[r2SCAN+D3(BJ)] Pt5S5Se4Te (P3m1), neutral Pt vacancy (site 5 of 5), 45-atom cell: mean radial displacement of the defect's first coordination shell (positive outward) = 0.029 Å, largest displacement of a host atom = 0.361 Å
[r2SCAN meta-GGA] AuCu3 (I4/mmm), neutral Au vacancy, 32-atom cell: mean radial displacement of the defect's first coordination shell (positive outward) = -0.079 Å, largest displacement of a host atom = 0.081 Å
[r2SCAN meta-GGA] Sn3Ag12Au (Amm2), neutral Ag vacancy (V_Ag) (site 6 of 7), 32-atom host supercell: mean radial displacement of the defect's first coordination shell (positive outward) = -0.040 Å, largest displacement of a host atom = 0.098 Å
[r2SCAN meta-GGA] Zr3TiAs4 (P3m1), neutral Zr vacancy (site 3 of 3), 32-atom cell: mean radial displacement of the defect's first coordination shell (positive outward) = -0.068 Å, largest displacement of a host atom = 0.114 Å
[r2SCAN+rVV10] Mo2WS5Te (P3m1), neutral S vacancy (V_S) (site 1 of 5), 36-atom host supercell: mean radial displacement of the defect's first coordination shell (positive outward) = -0.040 Å, largest displacement of a host atom = 0.053 Å
[r2SCAN meta-GGA] Al2Cu2Co2TiHf (P-4m2), neutral Al antisite on the Cu site (Al_Cu), 32-atom host supercell (remark: doubtful: the result may have an error that comes from the set-up or the analysis): mean radial displacement of the defect's first coordination shell (positive outward) = 0.007 Å
[r2SCAN meta-GGA] GaInMgO4 (Imma), neutral In antisite on the Ga site (In_Ga), 28-atom host supercell: mean radial displacement of the defect's first coordination shell (positive outward) = 0.145 Å, largest displacement of a host atom = 0.154 Å
[r2SCAN meta-GGA] GaAl7N4P4 (Cm), neutral Ga-on-Al antisite (site 1 of 7), 48-atom cell: mean radial displacement of the defect's first coordination shell (positive outward) = 0.070 Å, largest displacement of a host atom = 0.077 Å
[HSE06 hybrid DFT] Cd2Zn5S5Te2 (R3m), neutral S vacancy (site 5 of 5), 42-atom cell: mean radial displacement of the defect's first coordination shell (positive outward) = 0.070 Å, largest displacement of a host atom = 0.737 Å
[r2SCAN meta-GGA] Co2CaSiGe (I4mm), neutral Ca vacancy (V_Ca), 25-atom host supercell: mean radial displacement of the defect's first coordination shell (positive outward) = -0.006 Å, largest displacement of a host atom = 0.060 Å
[r2SCAN meta-GGA] Al9YCa2 (R-3m), neutral Ca antisite on the Al site (Ca_Al) (site 2 of 3), 48-atom host supercell: mean radial displacement of the defect's first coordination shell (positive outward) = 0.146 Å, largest displacement of a host atom = 0.173 Å
[r2SCAN+D3(BJ)] Zr5P2S4 (R-3m), neutral Zr vacancy (V_Zr) (site 3 of 3), 33-atom host supercell: mean radial displacement of the defect's first coordination shell (positive outward) = -0.045 Å, largest displacement of a host atom = 0.220 Å